compound, space group, functional, result
rhombohedral Tl2HgPuCl6, R3, r2SCAN+rVV10, magnetisation 0.13 T
hexagonal Cr4InGeC2, P-6m2, r2SCAN meta-GGA, magnetisation 0.023 T; spin polarisation at Fermi level 0.0 %
Y2Fe6Co6P7, P-6, r2SCAN meta-GGA, magnetisation 0.17 T; spin polarisation at Fermi level 68 %
orthorhombic ZrTiMn, Imma, r2SCAN meta-GGA, magnetisation 0.21 T; spin polarisation at Fermi level -36 %
monoclinic CsLiPuCl5, C2/c, r2SCAN+rVV10, magnetisation 0.23 T
TiNb2Se2S4, R3m, r2SCAN+rVV10, magnetisation 0.098 T; spin polarisation at Fermi level -75 %
cubic Sc6In2N, Fm-3m, r2SCAN meta-GGA, magnetisation 0.14 T; spin polarisation at Fermi level 34 %
orthorhombic Na2GaVF8, Cmmm, r2SCAN+U, magnetisation 0.15 T
monoclinic Ni5RuRh4, C2/m, r2SCAN meta-GGA, magnetisation 0.70 T; spin polarisation at Fermi level -25 %
Rb3LiZn2F9, P-3m1, r2SCAN meta-GGA, magnetisation 0.057 T; spin polarisation at Fermi level -100 %
rhombohedral Rb2AlPu3O12, R-3m, r2SCAN meta-GGA, magnetisation 0.20 T
Tl2NpF6, P42/mnm, r2SCAN+U, magnetisation 0.17 T